DFT results

Ca2P2Se6 (R-3) / r2SCAN+rVV10 / enthalpy of formation: -1.02 eV per atom
VTe4O12 (No. 1) / r²SCAN / enthalpy of formation: -1.20 eV per atom
Au3BaAs3 (No. 223) / r2SCAN+rVV10 / enthalpy of formation: -0.35 eV per atom
TlCrPuO6 (P-31c) / r²SCAN / enthalpy of formation: -2.03 eV per atom
Pt9CoSc2 (No. 123) / r²SCAN / enthalpy of formation: -0.78 eV per atom
Fe4ZrAs2 (No. 136) / r²SCAN / enthalpy of formation: -0.35 eV per atom
Al9Rh3Mg2 (No. 15) / r²SCAN / enthalpy of formation: -0.57 eV per atom
Ag6Cl5F (No. 12) / r²SCAN / enthalpy of formation: -0.72 eV per atom
AlV3B4 (No. 47) / r²SCAN / enthalpy of formation: -0.72 eV per atom
InPd6Ba2P (No. 166) / r²SCAN / enthalpy of formation: -0.73 eV per atom
Ni7Fe3 (No. 12) / r²SCAN / enthalpy of formation: -0.11 eV per atom
In2Zn9Y (No. 166) / r²SCAN / enthalpy of formation: -0.12 eV per atom
RbCdFe2Cl8 (C2/m) / r2SCAN+U+rVV10 / enthalpy of formation: -1.31 eV per atom
Mg3GeTe4 (No. 121) / r2SCAN+rVV10 / enthalpy of formation: -0.67 eV per atom
Sn2PO4 (C2) / r2SCAN+rVV10 / enthalpy of formation: -1.78 eV per atom
TlCa2AcSe4 (P2/m) / r2SCAN+rVV10 / enthalpy of formation: -1.93 eV per atom
Pu2InNaCl8 (No. 10) / r2SCAN+U / enthalpy of formation: -2.09 eV per atom
Sn2AlY2 (No. 127) / r²SCAN / enthalpy of formation: -0.60 eV per atom
LaCuO3 (Pbcm) / r²SCAN / enthalpy of formation: -2.24 eV per atom
C7H8O2S2 (P21/c) / r2SCAN+rVV10 / enthalpy of formation: -0.17 eV per atom
InCuPdMg (No. 216) / r²SCAN / enthalpy of formation: -0.40 eV per atom
ThCu2RbCl8 (No. 2) / r2SCAN+U+rVV10 / enthalpy of formation: -1.65 eV per atom
ScRbHBP2O9 (No. 2) / r²SCAN / enthalpy of formation: -2.65 eV per atom
CrRbTe2 (No. 160) / r2SCAN+rVV10 / enthalpy of formation: -0.79 eV per atom